Within r²SCAN, LiErGe in P-62m is found to have a plasma frequency of 0.90 eV, a rms Fermi velocity of 3.87 ×10⁵ m/s, a resistivity times mean free path of 259 ×10⁻¹⁶ Ω m², a lowest plasma frequency of 0.64 eV, a highest plasma frequency of 1.27 eV and a resistivity times mean free path along best axis of 153 ×10⁻¹⁶ Ω m².
Within r2SCAN+rVV10 shifted to the HSE06 gap, monoclinic Cs3Ho2TmSe6 in C2/m, No. 12 is found to have a refractive index at long wavelengths of 2.28, an electronic permittivity of 5.21, a refractive index at 589 nm of 2.42, a birefringence at long wavelengths of 0.063, a birefringence at 589 nm of 0.088 and a Abbe number of 12.
rhombohedral Th2H2TeS2 in R-3m, No. 166 was studied in r2SCAN+rVV10, where its band centre from the valence band top (filled shells, Te 5s) equals -9.88 eV, its electrons per atom (filled shells, Te 5p) equals 4.4, its band centre from the valence band top (filled shells, Te 5p) equals -1.42 eV, its electrons per atom (filled shells, S 3p) equals 4.5 and its band centre from the valence band top (filled shells, S 3p) equals -1.32 eV.
Within r2SCAN+rVV10, monoclinic Ba2LaInSe4 in P2/m, No. 10 is found to have a calculated band gap of 0.2 eV.
ZnIn in P63/mmc was studied in r²SCAN, where its field gradient Vzz (Zn) equals -2.89 ×10²¹ V/m², its field gradient's asymmetry (Zn) equals 0.00, its quadrupole coupling size (Zn) equals 8.52 MHz, its highest NQR line (Zn) equals 2.56 MHz, its field gradient Vzz (In) equals 4.72 ×10²¹ V/m² and its field gradient's asymmetry (In) equals 0.00.
Within r2SCAN+rVV10, Ba2PdAuSb2 in P-6m2 is found to have an elastic constant (C11) of 113 GPa, an elastic constant (C12) of 62.2 GPa, an elastic constant (C13) of 27.3 GPa, an elastic constant (C33) of 73.4 GPa and an elastic constant (C44) of 26.3 GPa.
hexagonal Hf2PtP2 in P6_3/mmc, No. 194 was studied in r²SCAN, where its mean interband ε2 from 800 to 2500 nm equals 31.
Within r²SCAN, tetragonal Y4Ir3Ga16 in P4/mmm, No. 123 is found to have a volume of 18 Å³/atom.
Within r²SCAN, orthorhombic Ta11Ru in Immm, No. 71 is found to have a mean Bader basin volume (Ta) of 17.4 Å³ and a mean Bader basin volume (Ru) of 20.1 Å³.
Within r2SCAN+rVV10, tetragonal AgIn5S8 in P-42m, No. 111 is found to have an electrons per atom (filled shells, Ag 4d) of 9.8, a band centre from the valence band top (filled shells, Ag 4d) of -2.65 eV, an electrons per atom (filled shells, In 5s) of 0.9, a band centre from the valence band top (filled shells, In 5s) of -6.69 eV, an electrons per atom (filled shells, In 5p) of 1.5 and an electrons per atom (filled shells, S 3p) of 4.6.
MgAuBi in F-43m was studied in r2SCAN+rVV10, where its nearest neighbours (Au–Bi) equals 2.86 Å and its nearest neighbours (Mg–Au) equals 2.86 Å.
monoclinic C4H2CsN3O4 in P2_1/c, No. 14 was studied in r2SCAN+rVV10 shifted to the HSE06 gap, where its onset of direct absorption at 1 per μm equals 5.22 eV, its calculated onset above band gap equals 0.26 eV, its onset of direct absorption at 10 per μm equals 5.42 eV, its direct absorption at 589 nm equals 0.00 per μm and its efficiency of an ideal solar cell 0.5 μm thick by direct absorption equals 0.0 %.